DFT results

## ordered SnS1.75Se0.25 (space group P3m1)
rev-vdW-DF2 results
electron effective mass: 0.35 electron masses

## cubic tungsten trioxide, -3% [110] uniaxial strain, lateral dimensions fixed
r2SCAN results
remark: doubtful
electron effective mass: 0.26 electron masses
experimental value: unstrained WO3 (P21/c): electron mass = 0.9 m_e (298 K, approximate value)

## Ga1 In4 N6 Sc1 (space group P3m1)
LDA results
electron effective mass: 0.11 electron masses

## titanium dioxide (TiO2) (space group P3221), +2.4% equibiaxial strain in (0001), other strain components zero
PBEsol results
remark: doubtful
electron effective mass: 1.14 electron masses
experimental value: unstrained TiO2 (anatase, I41/amd): electron mass = 1 m_e (single crystal)

## Na1 O2 S1 Ta1 (space group P4/mmm), biaxial ε_∥ = +2%, (110) plane
r2SCAN results
electron effective mass: 0.33 electron masses

## Cs2 Nb1 O6 Ta1 (space group Pmm2), biaxial ε_∥ = -2.4%, (001) plane
WC results
electron effective mass: 0.50 electron masses

## Mg1 O2 Sn1, sheet, under an in-plane biaxial strain of +1%
GLLB-SC results
remark: doubtful
electron effective mass: 0.77 electron masses

## 8H-silicon carbide, -1.5% uniaxial deformation along [0001]
LDA results
electron effective mass: 0.38 electron masses
experimental value: unstrained SiC (α, wurtzite, P63mc): electron mass = 0.6 m_e

## ordered ZnS0.625Se0.375 (space group P3m1), +2% [1-100] uniaxial strain, lateral dimensions fixed
r2SCAN results
electron effective mass: 0.17 electron masses

## ordered Ge0.3Si0.7 (space group Imm2), +3% equibiaxial strain in (001), other strain components zero
PBE results
electron effective mass: 0.28 electron masses

## Hf3 S8 Sn1 (space group P2/m)
GLLB-SC results
remark: doubtful
electron effective mass: 0.45 electron masses

## aluminum vanadate (AlVO4) (space group I-4m2)
PBEsol results
remark: doubtful
electron effective mass: 0.43 electron masses

## Cd2 S3 Se1 Zn2 (space group P3m1), +3.6% [1-100] uniaxial strain, lateral dimensions fixed
PBE+D3(BJ) results
electron effective mass: 0.13 electron masses

## Ge2 N2 O1 (space group Cmc21), +1.5% equibiaxial strain in (001), other strain components zero
PBE results
electron effective mass: 0.30 electron masses

## Ag5 Cl2 P1 S4 (space group Amm2)
PBE results
electron effective mass: 0.23 electron masses

## ordered Sn0.5Si0.5O2 (space group Cmmm), in the unit cell of GeSiO4
GLLB-SC results
electron effective mass: 0.41 electron masses

## C2 O6 Sn1 (space group C222)
LDA results
electron effective mass: 0.69 electron masses

## ordered AgI0.75Cl0.25 (space group Pm-3m)
PBE results
electron effective mass: 0.30 electron masses

## Ag1 Cl2 Cs1 (space group P-3m1)
PBEsol results
electron effective mass: 0.34 electron masses

## 3R-WS2 (space group R3m), -1.5% biaxial strain in the (0001) plane
r²SCAN+D3(BJ) results
electron effective mass: 0.51 electron masses

## TiSiO4 (space group Pmn21), on the lattice of SnSiO4
PBEsol results
electron effective mass: 1.63 electron masses

## Ba2 O6 Sc1 Ta1 (space group P4/mmm)
PBEsol results
electron effective mass: 0.54 electron masses

## brizziite (sodium antimonate), biaxial ε_∥ = +1%, (0001) plane
LDA results
electron effective mass: 0.37 electron masses

## Bi1 I4 Tl1 (space group Cmmm)
revPBE+D3(BJ) results
electron effective mass: 0.30 electron masses